Calculated properties

Within transition-state theory on optB88-vdW//r²SCAN+rVV10 (no better than guessing on published processes), the initial uptake of bis(tert-butylimido)bis(dimethylamido)molybdenum after the inhibitor acetic acid (100 Pa; a full layer wherever it stays) on bare W(110) vs. amorphous Si3N4, NH2 and NH densities 4.3 and 4.3 nm⁻² (precursor at 10 Pa) (remark: r2SCAN+rVV10 missed its lab check on sticking probabilities; first steps on ideal surfaces, not a film's selectivity; one patch of a glass that a learned potential made; the slab has a lower form; this approach missed its lab check on selectivity; uptake on Si3N4 is rough; uptake on W(110) is rough) is found to have a log10 of the uptake selectivity for W(110) over Si3N4 (ratio of rates) at 150 °C of -63.7, a log10 of the uptake selectivity for W(110) over Si3N4 (ratio of rates) at 250 °C of -51.8 and a log10 of the uptake selectivity for W(110) over Si3N4 (ratio of rates) at 350 °C of -43.7.